Calculated properties

At the DFT (PBEsol) level, titanium orthosilicate (Pnc2, no. 30) shows a S-wave velocity of the polycrystalline material of 5.195 km/s and a θ_D^el of 835.3 K.
At the DFT (PBEsol) level, Sr₅Te₄Se (C2/m, no. 12) shows a S-wave velocity of the polycrystalline material of 2.164 km/s and a θ_D^el of 219.1 K.
At the DFT (PBEsol) level, BaZnOSe (Cmcm) shows a S-wave velocity of the polycrystalline material of 2.382 km/s and a θ_D^el of 289.2 K.
According to SevenNet-0 (machine-learned potential), SrMg₂In₃Pd₂ (Cm, no. 8) has a S-wave velocity of the polycrystalline material of 1.548 km/s and a θ_D^el of 181.7 K.
At the DFT (PBEsol) level, Ca3Al2GaSi2NbO14 (C2) shows a S-wave velocity of the polycrystalline material of 3.347 km/s and a θ_D^el of 489.1 K.
According to DFT (PBEsol), Li₂CdSiSe₂STe (Cm, no. 8) has a S-wave velocity of the polycrystalline material of 1.898 km/s and a θ_D^el of 220.1 K.
At the DFT-LDA level, Mg₂PdO₄ (Cmmm, no. 65) shows a S-wave velocity of the polycrystalline material of 3.964 km/s and a θ_D^el of 598.6 K.
According to MACE-MPA-0 (machine-learned potential), Cu₁₀InSn (C2/m, no. 12) has a S-wave velocity of the polycrystalline material of 1.959 km/s and a θ_D^el of 275.4 K.
According to DFT (PBEsol), CdPb₂S₃ (Immm, no. 71) has a S-wave velocity of the polycrystalline material of 1.935 km/s and a θ_D^el of 224.5 K.
According to DFT-LDA, Na₂CaCl₄ (Cmmm, no. 65) has a S-wave velocity of the polycrystalline material of 2.357 km/s and a θ_D^el of 273.2 K.
According to DFT (PBEsol), Fe₂CrCSn (P4/mmm, no. 123) has a S-wave velocity of the polycrystalline material of 3.645 km/s and a θ_D^el of 536.6 K.
According to DFT (PBEsol), Ta₂Pd (I4/mcm, no. 140) has a S-wave velocity of the polycrystalline material of 2.147 km/s and a θ_D^el of 279.9 K.
According to HSE06 hybrid DFT, Mo₂PtCo (Pmm2, no. 25) has a S-wave velocity of the polycrystalline material of 3.442 km/s and a θ_D^el of 475.9 K.
At the DFT (PBEsol) level, MgZn₅S₂Te₄ (Cm, no. 8) shows a S-wave velocity of the polycrystalline material of 2.172 km/s and a θ_D^el of 246.0 K.
At the optPBE-vdW level, MgWO4 (Cmcm) shows a S-wave velocity of the polycrystalline material of 2.744 km/s and a θ_D^el of 378.7 K.
At the DFT (PBEsol) level, molybdenum diarsenide (Cmc2₁, no. 36) shows a S-wave velocity of the polycrystalline material of 3.589 km/s and a θ_D^el of 462.9 K.
According to DFT (PBEsol), ZrNbAlC (P-3m1, no. 164) has a S-wave velocity of the polycrystalline material of 4.297 km/s and a θ_D^el of 565.8 K.
At the r2SCAN meta-GGA level, Be₂TeO (Cm, no. 8) shows a S-wave velocity of the polycrystalline material of 2.723 km/s and a θ_D^el of 353.0 K.
At the HSE06 hybrid DFT level, Ti₂FeIr₂PtAl₂ (P-4m2, no. 115) shows a S-wave velocity of the polycrystalline material of 3.016 km/s and a θ_D^el of 413.8 K.
At the DFT (PBEsol) level, Zn2SnSiSb3P (P1) shows a S-wave velocity of the polycrystalline material of 2.413 km/s and a θ_D^el of 268.0 K.
According to DFT (PBEsol), Ba₂Cu₂HfSe₄S (Cm, no. 8) has a S-wave velocity of the polycrystalline material of 2.043 km/s and a θ_D^el of 236.6 K.
According to AM05, IrNi (Pmmn) has a S-wave velocity of the polycrystalline material of 2.956 km/s and a θ_D^el of 425.6 K.
According to MACE-MPA-0 (machine-learned potential), Fe₉Sn₂Si (Immm, no. 71) has a S-wave velocity of the polycrystalline material of 2.656 km/s and a θ_D^el of 379.2 K.
According to MACE-MPA-0 (machine-learned potential), Fe₅CoAl₃Si₃ (Imm2, no. 44) has a S-wave velocity of the polycrystalline material of 4.506 km/s and a θ_D^el of 676.2 K.
According to DFT (PBEsol), CuSn₂GaO₄ (C2/m, no. 12) has a S-wave velocity of the polycrystalline material of 2.572 km/s and a θ_D^el of 354.1 K.
According to HSE06 hybrid DFT, Hf₃VC₄ (Pm-3m, no. 221) has a S-wave velocity of the polycrystalline material of 4.198 km/s and a θ_D^el of 608.8 K.
According to DFT (PBEsol), Fe₂Ni₃Au (P4/mmm, no. 123) has a S-wave velocity of the polycrystalline material of 2.629 km/s and a θ_D^el of 384.7 K.
According to MACE-MPA-0 (machine-learned potential), Hf₃Sc₅In (Imm2, no. 44) has a S-wave velocity of the polycrystalline material of 2.383 km/s and a θ_D^el of 277.6 K.
At the HSE06 hybrid DFT level, Rb₂AcLaSe₄ (P2/m, no. 10) shows a S-wave velocity of the polycrystalline material of 1.947 km/s and a θ_D^el of 195.9 K.
At the HISS level, TaW₂Mo (Immm, no. 71) shows a S-wave velocity of the polycrystalline material of 2.820 km/s and a θ_D^el of 372.1 K.
At the PET-OMat-S (machine-learned potential) level, Cu₅NiSn₂ (I4/mmm, no. 139) shows a S-wave velocity of the polycrystalline material of 1.900 km/s and a θ_D^el of 263.6 K.
According to EAM (force field), Zr8CoNi3 (P422) has a S-wave velocity of the polycrystalline material of 2.201 km/s and a θ_D^el of 282.4 K.